* hydroxylated α-cristobalite SiO2(101) (single silanols, 4.9 OH/nm²), reaction O-Al(iBu)2* + H → O-Al(iBu)* + isobutane (ligand's removal by a hydrogen atom; following O-H* + Al(iBu)3 → O-Al(iBu)2* + isobutane; the grafted Al is bonded to one O and one OH of the surface), 1.63 nm² cell: transition-state theory on HSE06-D3(BJ)//r²SCAN+rVV10 (remark: not checked against measurements; a lower path may exist) log10 of the reaction rate per free site (s⁻¹) from the gas phase at 1 Torr and 100 °C -6.7, log10 of the reaction rate per free site (s⁻¹) from the gas phase at 1 Torr and 200 °C -4.3, log10 of the reaction rate per free site (s⁻¹) from the gas phase at 1 Torr and 300 °C -2.8, log10 of the reaction rate per free site (s⁻¹) from the gas phase at 1 Torr and 400 °C -1.7
* amorphous Ga-Zn oxide (Ga:Zn = 5:1), O atom (bonded to 3 Ga; 3.57 Å from the defect) at an O vacancy (charge +2; the missing O was bonded to 3 Ga; nearest metals Ga at 2.0 Å, Ga at 2.2 Å, Ga at 2.2 Å, Ga at 3.1 Å and Ga at 3.6 Å): r2SCAN meta-GGA (remark: such values missed their lab check; a learned potential made the glass) ¹⁷O quadrupole coupling constant (C_Q) 5.82 MHz, asymmetry parameter of the nuclear quadrupole interaction 0.19
* zinc-blende GaP (No. 216), Cd–Cd complex (Cd_Ga–Cd_Ga), charge -1, spin 1/2, about C2v symmetry, nucleus: Ga with 4 P at 2.30 to 2.37 Å, 2.3 Å from the atom with the most spin, mean of 2 alike: DD-PBE0 on HSE06 geometries (remark: the isotropic part lacks core polarization) A_iso(⁶⁹Ga) -34.9 MHz, Ga-69 dipolar hyperfine constant A_dip (A∥ = A_iso + 2A_dip) -1.01 MHz
* bare GaAs(111)B-(2×2), reaction Zn(C2H5)2(g) → ZnC2H5* + C2H5* (dissociative adsorption) at two atoms of one trimer (bare As and bare As), 1.66 nm² cell: transition-state theory on r²SCAN+rVV10 (remark: this method missed its lab check on barriers) log10 of the reaction rate per free site in s⁻¹ from the gas at 1 Torr and 400 °C -1.3, log10 of the reaction rate per free site in s⁻¹ from the gas at 1 Torr and 550 °C -1.0, log10 of the reaction rate per free site in s⁻¹ from the gas at 1 Torr and 700 °C -0.7, lg(k/s⁻¹), adsorbed state → TS, at 400 °C 7.6, lg(k/s⁻¹), adsorbed state → TS, at 550 °C 8.5, lg(k/s⁻¹), adsorbed state → TS, at 700 °C 9.1
* amorphous 5:1:6 indium-gallium-zinc oxide, H atom (of a hydroxyl; nearest O at 1.007 and 1.60 Å; its O has Zn at 1.98 Å (which has 4 O), Zn at 2.00 Å (4 O), In at 2.20 Å (5 O)) at interstitial H (charge +1; as a hydroxyl; nearest metals Zn at 2.4 Å, Zn at 2.4 Å, In at 2.6 Å, Ga at 2.7 Å and In at 2.9 Å): LAK on r²SCAN geometries (remark: such values missed their lab check, which had only other elements; a learned potential made the glass) C_Q (e²qQ/h) of ²H 0.172 MHz, asymmetry parameter of the nuclear quadrupole interaction 0.05
* hydroxylated (0001) surface of α-Al2O3 at a bridging OH coverage of 15.3 nm⁻², band of the Al-O stretch of OH bonded to two Al and Hf (one mode per cell) at the reacting site before the step O-HfCl3* + H2O → O-HfCl2(OH)* + HCl (earlier: HfCl4 binds at O-H and loses Cl as HCl), 1.4 nm² cell: DFT (PBEsol) (remark: such values missed their lab check in r2SCAN+rVV10; less sure, as it couples to atoms that were held) harmonic vibrational wavenumber ν̃ 612 cm⁻¹
* aqueous cleavage of the Sn-O bond of Sn(OH)3-OIn(OH)2(H2O) (a cluster model of an oxide of In, Ga, Zn or Sn, such as IGZO or ITO) by HF with H3O⁺, 3 further explicit waters, etchant at 1 mol/L, its parts already together, a path on which the metal first binds the new group: PBE0-D3(BJ)/SMD//B3LYP-D4 (remark: this method missed its lab check; in ωB97M-V/SMD it lies below a neighboring minimum, so is no barrier from that side; includes the metal's uptake of water; the metal may hold too few waters; forms with a further bridge, which can be much lower, were left out) TS2 free energy vs. free reactants (2 H transfers, 25 °C) -115.5 kJ/mol
* single layer of NbOI2-type NbOBr2, at +2% strain along the halogen-bridged axis with the other axis held, relaxed from a polar start: r2SCAN meta-GGA (remark: the same calculation in r2SCAN+rVV10 missed its lab check) metal off-center displacement along the metal–oxygen chain axis 0.128 Å
* baddeleyite-type HfO2, W–Lu complex (W_Hf–Lu_Hf), charge -1, spin 1, about C1 symmetry, nucleus: Hf with 7 O at 2.04 to 2.24 Å, 3.4 Å from the atom with the most spin: HSE06 hybrid DFT (remark: hardly checked against measurements for such a metal; the isotropic part lacks core polarization) smallest-magnitude principal value of the ¹⁷⁷Hf hyperfine tensor 4.92 MHz, ¹⁷⁷Hf HFC principal value Aii (second largest in magnitude) 5.22 MHz, ¹⁷⁷Hf principal hyperfine coupling constant (largest in magnitude) 5.63 MHz
* SiC (No. 216), Sc on Si's site at the Si core of the 90° Shockley partial, Burgers vector 1/6⟨112⟩, line along ⟨110⟩, glide plane (111), core structure: glide set, with the double-period reconstruction, one defect per 12.3 Å of line: r2SCAN meta-GGA (remark: this method missed its lab check in Si) segregation energy from the bulk (charge state -1) to the dislocation core (charge state +1), Fermi level at mid-gap, sign chosen so that positive means attraction 2.34 eV, dislocation binding energy of the defect with charge 0, positive if attractive 2.65 eV, dislocation binding energy of the defect with charge -1, positive if attractive 1.46 eV
* beta-Ga2O3, H–Li complex (H_i–Li_Ga), on the Ga site with 4 O neighbours at a mean 1.84 Å, net spin 2 μB at charge +1 and 1 μB at charge 0: r2SCAN meta-GGA (remark: the host also self-traps holes; such energies were too low in their lab check) vertical photoionization energy for hole emission from charge state +1 1.16 eV
* Ti2AlN (No. 194), F trapped at a vacancy of N, F next to 6 Ti, including the vacancy's formation, F taken from F2 gas, removed N referred to the pure element: PBEsol on rescaled r²SCAN geometries (remark: not checked against measurements) E_sol (no ZPE) 1.61 eV, solution energy including r2SCAN zero-point energy 1.64 eV
* hydrolytic Si–N scission by the acid H3O⁺(aq) in a SiF3-N(SiH3)2 cluster representing silicon nitride, 1 further explicit water, etchant at 1 mol/L, an alternative to the lowest path found, associative path: LC-ωPBE-D3(BJ)/SMD//B3LYP-D4 (remark: this method missed its lab check; with so few waters the barrier may be far off; ωB97M-V's Si-N barriers are far below those from measured etch rates) overall free-energy barrier ΔG‡ (25 °C, largest climb from the reactants or any earlier minimum) 92.6 kJ/mol
* CH2OH(ads) → HCHO(ads) + H(ads) on the Rh(100) surface: RPBE//rev-vdW-DF2 (remark: not checked against measurements) reaction energy for separately adsorbed reactants and products -0.26 eV
* one Cs atom on free-standing monolayer 1H-MoS2 with O substituting both S atoms of one column: RPBE on r²SCAN+rVV10 geometries (remark: the same calculation in r2SCAN+rVV10 missed its lab check) depth of the deepest binding site below the free-atom energy (positive if bound) 1.74 eV, energy at the penetration transition state, referenced to the free atom 11.18 eV, ΔE at the most stable site, relative to an adatom on the defect-free sheet -0.36 eV, transition-state energy of through-layer migration, adatom on the pristine layer as reference 12.56 eV
* diamond (C), substitutional Pd dopant (Pd_C), charge -2, spin 1, about C3v symmetry, nucleus: C with 4 C at 1.47 to 1.56 Å, 2.66 Å from the atom with the most spin, mean of 3 alike: r²SCAN on HSE06 geometries site spin magnetisation (Voronoi-cell integration) -0.005 electrons